Task: estimate the r²SCAN result for vacancy-mediated Bi diffusion in ZrC (space group No. 225) (substituting for C, as a complex with a vacant C site) (remark: not checked against measurements).
Answer: solute–vacancy binding energy (positive = attractive) 0.23 eV

Task: estimate the G0W0@ωB97X-D3(BJ)//ωB97X-D3(BJ) result for gaseous Co(acac)(CO) (name: (acetylacetonato)(carbonyl)cobalt) (remark: not checked against measurements).
Answer: IE of occupied level 25, numbered from the top with degenerate levels merged 15.9 eV, IE of occupied level 26, numbered from the top with degenerate levels merged 16.1 eV, IE of occupied level 27, numbered from the top with degenerate levels merged 16.2 eV, IE of occupied level 28, numbered from the top with degenerate levels merged 16.4 eV, IE of occupied level 29, numbered from the top with degenerate levels merged 17.6 eV and IE of occupied level 30, numbered from the top with degenerate levels merged 19.1 eV

Q: What does PBEsol on r²SCAN+rVV10 geometries give for a free-standing (100) film of 6 cation layers cut from antipolar orthorhombic (Pbca) Hf0.5Zr0.5O2 (indexed on a 10.0 × 5.2 × 5.1 Å cell, Hf and Zr in alternate planes, with 4 H2O taken up on each face per 27 Å² cell) (remark: the same calculation in r2SCAN+rVV10 missed its lab check; the bare film is only metastable)?
A: The ΔE per adsorbed H2O with respect to the clean film (negative when adsorption is favored) is -1.194 eV.

Task: estimate the r²SCAN ΔSCF on r²SCAN+rVV10 geometries result for a Cl atom (bonded to N of the surface) of reacted Cl2 (split into Cl (on Hf) and Cl (on N)) on aminated monoclinic HfO2(001), with 3.8 bridging NH2 and 3.8 bridging OH per nm² (coverage 0.95 per nm²) (remark: not checked against measurements; the surface is metastable, as it has a lower form; other products may be lower; less sure, as electrons probably drifted into a level that the hole pulls down).
Answer: Cl 2p3/2 core-level shift with respect to Cl bound to another Cl in gaseous Cl2 -3.53 eV and Cl 2p3/2 final-state shift with respect to Cl bound to Cl in gas-phase Cl2 -1.81 eV

Q: What does r²SCAN give for an In2Te3 monolayer in the α-In2Se3 structural family (fixed-lattice homogeneous switching) (remark: not checked against measurements)?
A: The switching energy barrier is 83.26 meV per 5-atom cell.

Q: What does HISS give for P on O's site in beta-Ga2O3 (space group C2/m) (on the O site with 3 Ga neighbours at a mean 1.87 Å, net spin 1 μB at charge +2 and 0 μB at charge +1, in a metastable form at charge +2) (remark: one charge is never the lowest (negative U); such barriers missed their lab check, and real ones can be far lower)?
A: The classical barrier for electron capture at charge state +2 (configuration-coordinate diagram) is 1.06 eV and the Marcus electron-capture barrier, q = +2 is 1.35 eV.

Q: What does r²SCAN give for hexagonal InN (P63mc) with S substituting for 6.25% of the N atoms (2.0×10²¹ cm⁻³) (periodic impurity array (q = 0), undoped r2SCAN latt. params., site sym. 3m) (remark: not checked against measurements)?
A: The average bond length around S is 2.451 Å, the minimum nearest-neighbor bond length d_min of S is 2.435 Å, the maximum S–ligand bond length is 2.500 Å, the displacement of the S atom from its ideal lattice site is 0.11 Å and the mean bond distance between the atom to be replaced and its first neighbours in the perfect host crystal is 2.163 Å.

Task: estimate the HSE06 result for a defect pair of a N vacancy and substitutional Be on the Al site in AlN (charge -1, spin 1/2, about Cs symmetry, nucleus: N with 4 Al at 1.87 to 1.92 Å, 3.66 Å from the atom with the most spin, mean of 2 alike).
Answer: isotropic hyperfine parameter A_iso of ¹⁴N 3.45 MHz, ¹⁴N anisotropic hyperfine constant b (A∥ = a + 2b) 0.54 MHz, local spin population from Voronoi analysis 0.013 electrons, PAW-sphere s spin population of the atom 0.001 electrons and PAW-sphere p spin population of the atom 0.004 electrons

Q: What does harmonic transition-state theory on RPBE//rev-vdW-DF2 give for the reaction AlCpI* → AlI* + (Cp)* on Al/Cu-terminated θ-CuAl2(101)?
A: The log10 of the forward rate coefficient in s⁻¹ at 200 °C is 11.2, the log10 of the forward rate coefficient in s⁻¹ at 300 °C is 11.4, the log10 of the forward rate coefficient in s⁻¹ at 400 °C is 11.6 and the 300 °C reverse rate constant per site at unit coverages, log10(k/s⁻¹) is 10.2.

Q: What does optB86b-vdW on r²SCAN geometries give for Ag hopping between interstitial positions in ZrB2 (space group No. 191) (remark: not checked against measurements; a lower path may be missing)?
A: The in-plane migration barrier, (001) plane is 3.83 eV, the upper limit on the migration energy for diffusion in all three dimensions is 4.04 eV and the E_m for the direct interstitial mechanism, solute never residing on a host site is 0.15 eV.

Task: estimate the r²SCAN ΔSCF on r²SCAN+rVV10 geometries result for a Cl atom (in CH3Cl2Si; bonded to Si, and to Zr of the surface; one of 2 alike) of reacted SiMeCl3 (split into CH3Cl2Si (on O and Zr) and Cl (on Zr)) on pristine (-111) facet of m-ZrO2 (surface coverage 0.75 nm⁻²) (remark: its lab check passed, but had no case like this; other products may be lower).
Answer: binding energy E_b of the chlorine 2p3/2 level with respect to the vacuum level of the surface without adsorbates (calibrated to one measured line) 205.38 eV

Task: estimate the RPBE ΔSCF on r²SCAN+rVV10 geometries result for a C atom (in C4H12NSi; bonded to 3 H and N; C-N 1.47 Å) of reacted SiMe2(NMe2)2 (split into C4H12NSi (on Ta) and C2H6N (on Ta)) on bare θ-TaN(0001), ending in Ta (surface coverage 1.12 nm⁻²) (remark: its lab check passed, but had no case like this; the surface is metastable, as it has a lower form; other products may be lower).
Answer: E_B(C 1s) (E_F = 0, calibrated to one experimental line) 285.55 eV

Q: What does r²SCAN ΔSCF on r²SCAN+rVV10 geometries give for a Cl atom (in Cl3Hf; bonded to Hf, and to W of the surface) of the adsorbed product of the step HfCl4 → HfCl3* + Cl* on W(110) with one threefold-site O atom per two top-layer W atoms (2×1 periodicity) (surface coverage 0.88 nm⁻²) (remark: its lab check passed, but had no case like this; the product may have lower forms)?
A: The E_B(Cl 2p3/2) (E_F = 0, calibrated to one experimental line) is 199.26 eV.

Task: estimate the r²SCAN result for Mn substituting for Cu at the coincidence interface of Al-terminated θ-CuAl2(001) with TiN(001) (one solute atom per 0.72 nm², matched at 1:4 surface cells, rotated by 0°, TiN strained by 0.3% and 0.3%) (remark: not checked against measurements; an idealized interface, with no sites tried inside the TiN).
Answer: free surface segregation energy, bulk CuAl2 substitutional site → CuAl2 fracture surface (negative when surface-bound) 0.19 eV

Task: estimate the PBE0-D3(BJ)/SMD//B3LYP-D4 result for HCl-mediated Al–P bond scission in the AlP model cluster Al(OH)2(H2O)-PH2 in water (microsolvated by 3 additional H2O, c(preassociated etchant) = 1 mol/L, entering ligand first adds to the metal center) (remark: this method missed its lab check; the metal has fewer neighbors than in many solids, so may react far more easily than its film; the metal may hold too few waters; ωB97M-V's barriers on metals are below measured ones).
Answer: Gibbs energy of activation at 25 °C taken as the largest increase from the reactants or any preceding minimum 36.4 kJ/mol and log10 of the Eyring rate constant per bond (s⁻¹) at 25 °C and 1 M preassociated etchant 6.4

Task: estimate the r²SCAN result for interstitial O atom in the vicinity of the a-HfO2/a-InGaZnO4 interface (0.7 Å into amorphous InGaZnO4 from interface 1, bonded to 1 In + 1 O at charge +1 and to 1 Ga + 1 In + 1 Zn at charge -2) (remark: one site in one model; shallow levels aren't counted; includes a wider rearrangement of the stack; the defect moves or rebonds away from this site; its depth differs with its charge).
Answer: equilibrium charge state for E_F = E_VBM of a-InGaZnO4 1 e and thermodynamically stable charge state for E_F at the a-InGaZnO4 CBM -2 e

Q: What does HSE06 give for Zn0.67Mg0.33O (wurtzite), Ga content 4.17% of cation sites, compensating cation vacancies 2.08% of cation sites (0 GPa, Zn29Mg16Ga2O48 quasirandom supercell, single configuration) (remark: not checked against measurements)?
A: The piezoelectric coupling coefficient k_t^2 is 11.8 %.

Task: estimate the DD-PBE0 on HSE06 geometries result for a defect pair of a C vacancy and substitutional Sc on the Si site in 4H-SiC (space group No. 186) (4H polytype, charge -2, spin 1/2, on the hexagonal site of C and the quasi-cubic site of Si, about Cs symmetry, nucleus: Si with 4 C at 1.88 to 1.89 Å, 5.15 Å from the atom with the most spin, mean of 2 alike) (remark: the isotropic part lacks core polarization).
Answer: ²⁹Si a_iso -33.5 MHz and ²⁹Si dipolar hyperfine coupling T (A∥ = a_iso + 2T) -3.37 MHz

Q: What does HSE06 ΔSCF on r²SCAN+rVV10 geometries give for a C atom (in a molecule with no bond to the surface; bonded to O and Ru; one of 3 alike) of intact adsorbed tricarbonyl(1,3-cyclohexadiene)ruthenium on hydroxylated α-Al2O3(0001), with 15.3 bridging OH per nm² (coverage 0.73 per nm²) (remark: not checked against measurements; less sure, as electrons probably drifted into a level that the hole pulls down)?
A: The core-level C 1s binding-energy shift (relative to C bonded to O and Ru in gaseous Ru(chd)(CO)3) is -0.91 eV.

Q: What does HSE06 give for V_O in amorphous In-Ta-O (In:Ta = 5:1 at. ratio) (remark: a learned potential made the glass; not checked against measurements; the RPA puts such levels lower in energy; single trapped electrons weren't searched, and may be lower in hybrids; some of its traps are shallow in r2SCAN, and may ionise in a larger cell; at some sites another trap is over 1 eV lower)?
A: The SD of the (+2/0) CTL over sites is 0.61 eV and the standard deviation over sites of the transition level ε(+2/0), including any exothermic hop at each charge is 0.61 eV.

Task: estimate the r²SCAN result for interstitial Re in ZrN (space group Fm-3m) (remark: not checked against measurements).
Answer: solution energy of Re relative to bulk Re 10.05 eV

Task: estimate the r²SCAN result for Mn in an interstitial position in macedonite (PbTiO3) (remark: a lower state may be missing).
Answer: number of unpaired electrons in the +3 charge state 4, number of unpaired electrons in the +2 charge state 3, number of unpaired electrons in the +1 charge state 2, Mn site-projected magnetic moment inside the PAW augmentation sphere, defect charge +3 3.47 μ_B, Mn site-projected magnetic moment inside the PAW augmentation sphere, defect charge +2 2.85 μ_B and Mn site-projected magnetic moment inside the PAW augmentation sphere, defect charge +1 2.74 μ_B

Q: What does r²SCAN give for Pt at an W site in a-Ni55W45 (unweighted average over sites) (remark: this method missed its lab check; a learned potential made the glass; only 1 site gave a value; sites were chosen for an easy hop of the host's atom)?
A: The vacancy-hop activation energy relative to W self-diffusion (migration barrier difference minus binding energy) is -0.66 eV.

Task: estimate the HSE06-D3(BJ)//r²SCAN+rVV10 result for the etch step *GaCl + HCl(g) → *GaCl-Cl + H (on 1 Sb) (HCl splitting its H-Cl bond; once the site has reacted with 1 HCl) on GaSb(110) (clean surface) (1.58 nm² supercell) (remark: not checked against measurements; other bonds change too; the product isn't quite the equation's).
Answer: E(product) − E(separated reactants) -0.92 eV